First-principles data

The point defect Sb_Ge in SnGeS4 (I41/a) (1 in 10) was studied in MACE-MPA-0+D3(BJ) (machine-learned potential), where its substitution energy equals 1.07 eV.

Within DFT-PBEsol, the point defect Ru_Mo in Mo (1 in 32) (remark: doubtful: it includes the strain energy of another functional's geometry) is found to have a substitution energy of 0.62 eV.

Within SevenNet-0 (machine-learned potential), the point defect F_O (3-fold site) in Nb2LiNaO6 (R3) (1 in 24) is found to have a substitution energy of -0.77 eV.

The point defect Ge_Bi in Bi2Cs (Fd-3m) (1 in 16) was studied in PET-OMAD-S (machine-learned potential), where its substitution energy equals 0.81 eV.

The point defect Zn_Al (site 1 of 4) in Al4ZrNa (Pm) (1 in 16) was studied in PET-OMat-S (machine-learned potential), where its substitution energy equals 0.20 eV.

Within SevenNet-0 (machine-learned potential), the point defect Ag_In (next to 6 In and 6 Nb) in InNbTiC (P-6m2) (1 in 8) is found to have a substitution energy of 0.32 eV.

Within DFT-PBE, the point defect Na_Sr in Cd2SrAs2 (P-3m1) (under +1.2% of biaxial strain in the (0001) plane (on the ordered crystal's own axes), 1 in 6) (remark: doubtful: it includes the strain energy of another functional's geometry) is found to have a substitution energy of 2.11 eV.

Within DFT-PBEsol, Te substituting for As (next to 2 Al and 2 Ga) in AlGaAs2 (I-4m2) (1 in 16) (remark: doubtful) is found to have a substitution energy of 0.89 eV.